We ran EAM (force field) on tetragonal Ti3Au [No. 123] (biaxial ε∥ = -1%, (001) plane) (remark: doubtful: it relaxed to a cell whose proportions differ from the given one's by over 8%) and found that its lowest optical phonon frequency at Γ (imaginary shown as negative) is 76.94 cm⁻¹. When tetragonal NbRh2Pt [No. 123] is calculated with DFT (PBEsol), the lowest optical phonon frequency at Γ (imaginary shown as negative) is 123.3 cm⁻¹, the ab-plane electron-phonon resistivity at 300 K is 15.48 micro-ohm cm, the phonon contribution to the c-axis resistivity at 300 K is 16.79 micro-ohm cm, the EPC constant λ is 0.330 and the electron mean free path at 300 K is 8.597 nm. We ran rVV10 on triclinic CuSeO3 [No. 2] (at the lattice parameters of AgSeO3) and found that its lowest optical phonon frequency at Γ (imaginary shown as negative) is 64.14 cm⁻¹. We ran SevenNet-l3i5+D3(BJ) (machine-learned potential) on monoclinic Cd2GeO4 [No. 12] and found that its lowest optical phonon frequency at Γ (imaginary shown as negative) is 63.52 cm⁻¹. When Ti4GaSn [P-6m2] (-1.5% biaxial strain in the (11-20) plane) is calculated with DFT (PBEsol), the lowest optical phonon frequency at Γ (imaginary shown as negative) is 83.59 cm⁻¹. We ran r2SCAN meta-GGA on tetragonal Rb2KTeH [No. 123] (+3% [100] uniaxial strain, lateral dimensions fixed) and found that its lowest optical phonon frequency at Γ (imaginary shown as negative) is 31.77 cm⁻¹, its average high-frequency dielectric constant is 3.551 and its long-wavelength refractive index n∞ averaged over polarisation directions is 1.884. We ran HSE06 hybrid DFT on orthorhombic CaIn2O4 [No. 63] (biaxial ε∥ = +1.5%, (100) plane) and found that its lowest optical phonon frequency at Γ (imaginary shown as negative) is 51.90 cm⁻¹. We ran r2SCAN meta-GGA on cubic C [No. 227] (biaxial ε∥ = -2.4%, (110) plane) and found that its lowest optical phonon frequency at Γ (imaginary shown as negative) is 1341 cm⁻¹, its average lattice thermal conductivity at 300 K is 2867 W/(m·K) and its average κL at 300 K (isotopically pure) is 4002 W/(m·K). Experiment gives unstrained C (diamond, Fd-3m) a thermal conductivity of 2000 W/(m K) (293 K). We ran DFT (PBEsol) on monoclinic KTlTeSe4 [No. 8] (biaxial ε∥ = +2.4%, (001) plane) and found that its lowest optical phonon frequency at Γ (imaginary shown as negative) is 32.19 cm⁻¹. We ran DFT (PBEsol) on orthorhombic V2Mn3Al [No. 65] (uniaxial strain ε = +1.6% along [100]) (remark: doubtful) and found that its lowest optical phonon frequency at Γ (imaginary shown as negative) is 179.7 cm⁻¹. When HfFe5 [F-43m] (at 5 GPa) is calculated with HISS, the lowest optical phonon frequency at Γ (imaginary shown as negative) is 157.9 cm⁻¹. When Hg6S3Se2Te [R3m] is calculated with DFT (PBEsol), the lowest optical phonon frequency at Γ (imaginary shown as negative) is 12.92 cm⁻¹.